First-principles data

When the (101) face of Cs6Pb5GaBr18 (space group #2) is calculated with r2SCAN+rVV10 (remark: perhaps lowered by a distortion), the surface energy σ is 0.20 J m-2.

We ran r²SCAN on the (11-26) surface of ScHf2Ti6N9 (space group R-3) and found that its surface energy σ is 1.51 J m-2.

We ran r2SCAN+rVV10 on the (21-31) face of B3S3Cl3 (space group #176) and found that its surface energy σ is 0.11 J m-2.

We ran r²SCAN on the (0001) face of CoPdPt (space group #166) and found that its surface energy σ is 1.33 J m-2.

When the (0001) face of NbSi2P4 (space group #194) is calculated with r²SCAN, the surface energy σ is 0.04 J m-2.

When the (100) surface of Cd2SnGeP4 (space group I-4) is calculated with r²SCAN, the surface energy σ is 0.80 J m-2.

When the (10-10) face of Rb3AuSe2 (space group #167) is calculated with r2SCAN+rVV10, the surface energy σ is 0.35 J m-2.

When the (11-2) surface of ZnPSe2S (space group C2/m) is calculated with r²SCAN, the surface energy σ is 0.12 J m-2.

When the (100) face of Mn2Os3Si (space group #71) is calculated with r²SCAN, the surface energy σ is 2.71 J m-2.

When the (110) face of HfTe2 (space group #227) is calculated with r2SCAN+rVV10, the surface energy σ is 0.70 J m-2.

We ran r²SCAN on the (101) face of Ca3Ag8PdV16O48 (space group #75) (remark: may be polar) and found that its surface energy σ is 0.65 J m-2.

We ran r2SCAN+rVV10 on the (100) face of galena (PbS) and found that its surface energy σ is 0.39 J m-2.

When the (021) face of HfZr2TiC2N2 (space group #65) is calculated with GGA-PBEsol, the surface energy σ is 1.70 J m-2.

When the (110) face of Sr5Bi2Sb2 (space group #64) is calculated with r2SCAN+rVV10, the surface energy σ is 0.66 J m-2.

When the (100) face of MgZnSiO4 (space group #62) is calculated with r²SCAN, the surface energy σ is 1.19 J m-2.

When the (100) face of Ti3W3Be4Si2 (space group #38) is calculated with r²SCAN, the surface energy σ is 2.82 J m-2.

When the (11-23) face of LiNiF6 (space group #148) is calculated with r2SCAN+U+rVV10, the surface energy σ is 0.33 J m-2.

We ran r²SCAN on the (210) surface of SrMnO3 (space group Pm-3m) and found that its surface energy σ is 1.46 J m-2.

When the (011) face of Sr24MnNbW6N32 (space group #8) (non-spin-polarized) is calculated with r²SCAN, the surface energy σ is 0.72 J m-2.

We ran r²SCAN on the (10-11) surface of CaSe (space group P63/mmc) and found that its surface energy σ is 0.73 J m-2.

When the (0001) face of ScZrRe3Al (space group #186) is calculated with GGA-PBEsol, the surface energy σ is 2.36 J m-2.

When the (111) face of Ta4Co2N (space group #227) is calculated with r²SCAN, the surface energy σ is 2.82 J m-2.

When the (211) face of chalcopyrite-type ZnGeP2 is calculated with r²SCAN, the surface energy σ is 0.97 J m-2.

When the (113) face of Pr4Cu2Te3 (space group #12) is calculated with r²SCAN, the surface energy σ is 0.62 J m-2.